Computed values

[rev-vdW-DF2] Pt(CH2CHCH2)2 adsorbed on Si-terminated PtSi(011) (axes b < a < c) precovered with 3.8 CH2CHCH2 per nm², 1.58 nm² cell (remark: the layer rearranges into a higher form than its reference, and a lower one may exist): shortest bond from adsorbate Pt to surface Si = 2.42 Å, shortest bond from adsorbate Pt to surface Pt = 2.87 Å, shortest bond from adsorbate C to surface Si = 1.90 Å, longest Pt-C bond length within the adsorbate = 2.37 Å, longest C-C bond length within the adsorbate = 1.50 Å
[r2SCAN with HSE06 band edges] Aurivillius-phase strontium bismuth tantalate (Cmc21), Pd at an interstitial site, in the growth that favours it most, with chemical potentials relative to the elements of 0 eV for Pd (remark: a lower state may be missing; not checked against measurements): formation energy with Fermi level at valence band top (charge +4) = -4.84 eV, formation energy with Fermi level at valence band top (charge +3) = -3.69 eV, formation energy with Fermi level at valence band top (charge +2) = -2.45 eV, formation energy with Fermi level at valence band top (charge +1) = -0.01 eV, formation energy with Fermi level at valence band top (charge 0) = 2.61 eV, formation energy with Fermi level in mid gap = 1.32 eV
[HSE06] lithium interstitial near the heterointerface of an amorphous Al2O3 film on amorphous InGaZn4O7, 1.3 Å into the amorphous Al2O3 from interface 1, bonded to 4 O at charge +1, Fermi level at the VBM of amorphous InGaZn4O7, against bcc Li (remark: one site in one model; a hybrid's energy for a metal is a doubtful reference; not checked against measurements): formation energy (charge +1) = -4.47 eV
[LDA on PBEsol geometries] Ni2Si in amorphous form, melt-quenched, begun with parallel moments (remark: a learned potential made the glass): mean size of an atom's magnetic moment = 0.00 μB, largest size of an atom's magnetic moment = 0.00 μB
[r2SCAN+rVV10//rev-vdW-DF2] net deposition reaction HfI4 (g) + 2 SiH4 (g) -> HfSi2 (s) + 2 H2 (g) + 4 HI (g) (remark: this method missed its lab check, putting depositions too far uphill): electronic reaction energy = 3.18 eV, reaction free energy with each gas at 1 bar (200 °C) = 1.36 eV, reaction free energy with each gas at 1 bar (300 °C) = 1.03 eV, reaction free energy with each gas at 1 bar (400 °C) = 0.68 eV
[r2SCAN+rVV10] bare Ag(111) following bromine adsorption, 4.6 × 10¹⁴ cm⁻² Br added, removal of one surface atom as AgBr(g), 0.86 nm² cell (remark: not checked against measurements; an upper bound): removal energy (at the easiest site found, with any ligands taken from the surface) = 3.83 eV
[rev-vdW-DF2] CH3Br adspecies on the Si termination of Mo5Si3(110) (remark: this method missed its lab check): adsorption energy (negative if bound) = -0.61 eV, formation energy (against CH4(g), HBr(g) and H2(g)) = 0.15 eV
[r2SCAN ΔSCF] monoclinic HfO2(001) between Ti3AlC(001) electrodes, Hf atom (bonded to 4 O at 1.96 to 2.34 Å, 1 Al at 3.05 Å and 1 La at 3.33 Å; bonded to the added La; 2.8 Å into the monoclinic HfO2(001) from the electrode's outer plane) at La on Ti's site (0.5 Å outside the electrode's outer plane) in a stack (remark: atoms' shifts narrowly missed their lab check; one small model of the interface; atoms move off their sites; the stack's own moments are left out; a final state screened by an electron from the metal, up to 1 eV under the poorly screened one; the oxide's binding energies are probably too high): difference of the Hf 4f binding energy from that of gaseous HfF4 (the solid's counted from the Fermi level, and the gas's from the vacuum level) = -9.14 eV
[transition-state theory on rev-vdW-DF2//r2SCAN+rVV10] α-cristobalite SiO2(101) with an F coverage of 4.9 nm⁻², ligand transfer F* + SnCl4 → Cl* + SnFCl3, which hands Cl to a top Si atom (originally bonded to 3 O and 1 F), 1.63 nm² cell (remark: r2SCAN+rVV10 missed its lab check on barriers): log10 of the rate of crossing the barrier in s⁻¹ (from the gas at 1 Torr, per free site, 150 °C) = -15.1, log10 of the rate of crossing the barrier in s⁻¹ (from the gas at 1 Torr, per free site, 250 °C) = -12.2, log10 of the rate of crossing the barrier in s⁻¹ (from the gas at 1 Torr, per free site, 350 °C) = -10.2, log10 of the rate constant of crossing the barrier in s⁻¹ (from the adsorbed state, 150 °C) = -6.7, log10 of the rate constant of crossing the barrier in s⁻¹ (from the adsorbed state, 250 °C) = -3.3, log10 of the rate constant of crossing the barrier in s⁻¹ (from the adsorbed state, 350 °C) = -0.9
[HSE06] oxygen vacancy (V_O) in the vicinity of the Al2O3/GaN(0001) interface, 1.1 Å into the amorphous Al2O3 from interface 2, the N face, (000-1), of GaN against Al2O3 (remark: one site in one model; a nearby site is lower; a lower state of another sort isn't counted; a lower structure may be missing; this method missed its lab check): transition level above valence band of GaN (+2/+1) = 1.23 eV
[LDA] GaS multilayer (N = 4) with stacking sequence (AbbA)(BaaB)(AccA)(CaaC), sites lettered from the bottom, anions in capitals (remark: not checked against measurements): spacing between the facing atomic planes of layers 1 and 2 (from the bottom) = 3.058 Å, spacing between the facing atomic planes of layers 2 and 3 (from the bottom) = 3.017 Å, spacing between the facing atomic planes of layers 3 and 4 (from the bottom) = 3.059 Å
[r2SCAN on HSE06 geometries] HZO (Pc), complex of Hf-site Ta and Zr-site Al, polar orthorhombic phase, Hf and Zr in alternate (001) planes, charge -1, spin 1/2, about C1 symmetry, nucleus: Al with 5 O at 1.82 to 2.06 Å, part of the defect, 3.86 Å from the atom with the most spin (remark: the isotropic part lacks core polarization): isotropic ²⁷Al hyperfine coupling a = 0.14 MHz, axial ²⁷Al hyperfine coupling b (A∥ = a + 2b) = 0.29 MHz